## CrAl2 [Pnma]
r²SCAN results
maximum spin moment within an atomic sphere: 2.95 μ_B
energy by which the best altermagnetic configuration is favored over the best non-altermagnetic one: -177 meV per magnetic atom

## ScHfPSe [R3m]
r²SCAN results
absolute value of the nuclear quadrupole coupling constant of hafnium: 12.4 MHz
max. NQR freq. (Hf): 2.66 MHz
principal component of the electric field gradient at the phosphorus site: 0.48 ×10²¹ V/m²
EFG asymmetry parameter η at the P site: 0.00
principal component of the electric field gradient at the selenium site: 3.19 ×10²¹ V/m²
EFG asymmetry parameter η at the Se site: 0.00

## Ag3TeSe [R32]
HSE results
computed band gap with SOC: 0.00 eV

## Sc3MgRu4 [R-3m]
r²SCAN results
reflectance at 450 nm: 41 %
reflectance at 550 nm: 30 %
reflectance at 633 nm: 62 %
reflectance at 650 nm: 67 %

## ZrNbAg2Ge4 [P4mm]
r²SCAN results
unscreened Drude plasma energy: 3.16 eV
smallest principal Drude plasma energy ħω_p: 2.12 eV
energy of the lowest-lying plasmon: 16.73 eV
percentage of solar radiation absorbed by an opaque slab: 42 %
visible light transmittance of a 10 nm film: 17 %
spectral extent of optical hyperbolicity: 0.00 eV

## Dy5C2Br9 [P21/c]
r2SCAN+rVV10 results
average partial charge on dysprosium by Bader partitioning: 1.86 e
average partial charge on carbon by Bader partitioning: -1.48 e
average partial charge on bromine by Bader partitioning: -0.70 e

## Cs2LiV3F12 [R-3]
r2SCAN+U results
elastic modulus c11: 99.6 GPa
elastic modulus c12: 34.9 GPa
elastic modulus c13: 20.2 GPa
elastic modulus c33: 73.0 GPa
elastic modulus c44: 18.1 GPa
elastic modulus c14: -4.0 GPa

## VCrNiIr [Pmmm]
r²SCAN results
mean local plus induced spin moment per V atom: 0.76 μ_B
mean local plus induced spin moment per Cr atom: 2.17 μ_B

## YInSn2Cl8 [P-1]
r2SCAN+rVV10 results
4d-projected electron count per Y site in the occupied bands: 1.6
5s-projected electron count per In site in the occupied bands: 1.9
occupied In 5s band centre relative to the VBM: -1.85 eV
5p-projected electron count per In site in the occupied bands: 0.7
5s-projected electron count per Sn site in the occupied bands: 1.9
occupied Sn 5s band centre relative to the VBM: -4.69 eV

## TaVMo2 [Pmma]
r²SCAN results
optical dielectric constant (real part, 633 nm): -0.80
dielectric loss factor ε″ at 633 nm wavelength: 23

## Y3Mg2RhIr2Sn [Amm2]
r²SCAN results
4d-projected electron count per Y site in the occupied bands: 2.1
centroid of the occupied Y 4d PDOS (EF = 0): -2.52 eV
4d-projected electron count per Rh site in the occupied bands: 8.7
centroid of the occupied Rh 4d PDOS (EF = 0): -2.40 eV
5d-projected electron count per Ir site in the occupied bands: 8.3
centroid of the occupied Ir 5d PDOS (EF = 0): -2.42 eV

## Y2RuSnC [P4/mmm], Mössbauer hyperfine parameters of 99Ru
r²SCAN results
isomer shift (IS) at the Ru site relative to Ru metal: -0.25 mm/s
ruthenium nuclear quadrupole coupling e²Qq: -1.52 mm/s
principal component of the electric field gradient at the ruthenium site: -19.6 ×10²¹ V/m²
EFG asymmetry parameter η at the Ru site: 0.00

## NaCaPaO4 [Imma]
r²SCAN results
energy above hull (E_hull): 72 meV atom⁻¹
E_coh per atom: 6.24 eV/atom
ρ_calc: 5.11 g cm⁻³
E_form (SOC): -3.272 eV/atom

## Ru2PdZn9 [P4/mmm]
r²SCAN results
computed band gap Eg: 0.00 eV

## Sr4InSn3 [Pmm2]
r²SCAN results
cell volume per atom: 35.3 A^3/atom

## elpasolite Rb2NaErF6
r²SCAN results
splitting of the top two valence bands: 0.00 eV